According to LAK on r2SCAN geometries, an O atom (bonded to 2 Ga and 1 Zn; 3.94 Å from the defect) at an O vacancy holding one H (charge +1; as H on metal; the missing O was bonded to 2 In, 1 Ga and 1 Zn; nearest metals Ga at 1.8 Å, In at 2.2 Å, In at 2.3 Å, Zn at 2.4 Å and In at 3.6 Å) in non-crystalline InGaZnO4 formed by cooling at 270 kelvin per picosecond (remark: such values missed their lab check; a learned potential made the glass) has a nuclear quadrupole coupling constant C_Q of ¹⁷O of 5.31 MHz.

According to DFT-HSE06, a Si dangling bond (backed by three Si, a model of the Pb1 centre) with N in place of the Si near the interface of SiO2 on Si(001) (0.7 Å into the Si from interface 2) (remark: one site in one model; shallow levels aren't counted) has a q for all EF within the Si band gap of 0.00 e.

According to ωB97M-V//ωB97X-D3(BJ), gaseous SrO (name: strontium monoxide) has an O 2p character of the vertically ionized orbital of 83 %, a fraction of the vertically ionized orbital outside the occupied free-atom shells of 12 % and a √⟨r²⟩ of the orbital emptied upon vertical ionization of 1.4 Å.

According to ωB97M(2)//PBE0-D3(BJ), the gas-phase reaction AlH2(NH2) → AlH2 + NH2 (remark: not checked against measurements) has a BDE_298 of 463.4 kJ mol⁻¹.

According to PBEsol + non-self-consistent spin-orbit coupling on rescaled r2SCAN geometries, a self-supporting film (orientation (001), thickness 0.62 nm) of Ru2Si (Pnma) ([100] transport at 300 K, 10 atomic layers, two Si-terminated surfaces with an as-cut outer Si–Ru interlayer distance of 0.24 Å) (remark: not checked against measurements) has a ballistic-limit G/W (chemical potential shift Δμ = -0.2 eV) of 4.26 G₀/nm, a ballistic-limit G/W (chemical potential shift Δμ = -0.1 eV) of 4.20 G₀/nm, a ballistic-limit G/W (chemical potential shift Δμ = +0.1 eV) of 5.91 G₀/nm and a ballistic-limit G/W (chemical potential shift Δμ = +0.2 eV) of 5.89 G₀/nm.

According to DFT-r2SCAN, a self-supporting film (orientation (110), thickness 0.67 nm) of Mo (Im-3m) (thickness: 3 atomic layers, top-side adsorbate: ordered Cl at 7.1 atoms/nm², temperature: 300 K, transport direction: [001]) (remark: not checked against measurements; the adsorbed atoms are so close that they probably repel and overlap) has a ballistic Landauer conductance per width of 9.11 G₀/nm, an area-specific ballistic conductance G_bal/A of 1.06 ×10¹⁵ S/m², a ballistic conductance per unit area relative to bulk of 0.857, a σ/σ_bulk (same constant τ) of 0.537 and a ballistic conductance relative to the clean film along the same crystal direction of 0.711.

At the DFT-HSE06 level, Ge_DB (three Ge neighbors) in the vicinity of the interface between N-containing GeO2 and Ge(001) (0.9 Å from interface 1 on the Ge side) (remark: one site in one model; this method failed its lab check on Si and SiC) shows an effective correlation energy U (negative for negative-U behavior), charge state 0 of 0.44 eV.

According to PBE0-D3(BJ)/SMD//B3LYP-D4, the forward reaction of the aqueous equilibrium H2O + [Si(OH)3(BH3)]⁻ ⇌ Si(OH)4 + [BH4]⁻ (purely implicit solvation in pure water, undissociated molecules at 1 M) (remark: checked against only a few measurements) has a free energy of reaction ΔGr (T = 25 °C) of -98.5 kJ mol⁻¹.

According to PBEsol on rescaled r2SCAN geometries, a self-supporting film (orientation (111), thickness 0.66 nm) of Rh (Fm-3m) (3-atomic-layer slab, ordered Cl adsorption on the top side at a coverage of 8 × 10¹⁴ atoms/cm²) (remark: this method missed its lab check on elements' work functions) has a (Φ_top + Φ_bottom)/2 of 5.12 eV.

According to harmonic transition-state theory on RPBE//rev-vdW-DF2, CH2NH(a) → CHNH(a) + H(a) on the Ru(10-11) facet has a log10 of the forward rate constant in s⁻¹ at 200 °C of 12.4, a log10 of the forward rate constant in s⁻¹ at 300 °C of 12.6, a log10 of the forward rate constant in s⁻¹ at 400 °C of 12.7, a log10 kb (s⁻¹ per site, unit coverages) at 300 °C of 7.4 and a log10 of the reaction probability per gas-surface collision at 300 °C of 0.0.

At the DFT-PBEsol level, Au migration by the interstitial mechanism in zinc-blende SiGe (F-43m) (an ordered alloy, path: the lowest for long-range travel, charge +1) (remark: a rival form or path lies close; not checked against measurements) shows a lowest principal value of the migration dipole tensor, P_saddle − ⟨P_ground⟩ with the ground state averaged over its orientations (positive when it dilates the lattice) of -2.8 eV, a ΔP2 (ΔP1 ≤ ΔP2 ≤ ΔP3), principal values of the saddle-point elastic dipole minus the orientation-averaged ground-state dipole, positive = expansive of -1.5 eV and a largest principal value of the saddle-point elastic dipole tensor relative to the orientationally averaged ground-state dipole tensor (positive for lattice expansion) of -0.4 eV.

At the rev-vdW-DF2 on r2SCAN+rVV10 geometries level, one H2 molecule in H-free a-SiO_xC_y with 9 at.% C (cell composition Si42C10O64) (at the bottleneck of one simulation cell, within a ring of 9 Si and 9 O, centered 2.41 Å from the nearest atom of the unperturbed glass, shortest contact H···O 2.11 Å) (remark: not checked against measurements; the glass is a bond-switching model) shows a permeation energy barrier ΔE_perm (top of the easiest pathway through the glass, with the free gas as zero) of 0.15 eV and a migration barrier from the lowest-energy site to the highest saddle point on the most favorable path through the glass of 0.29 eV.